Calculated properties

| Compound | Symmetry | System | Theory | Remark | Dissolution energy at saturation [eV] | Solute misfit volume [Å³ per solute atom] |
|---|---|---|---|---|---|---|
| Y5In2Bi2 | Cmce | dilute Cu solute | r2SCAN+rVV10 | it replaces In | 0.37 | -10.7 |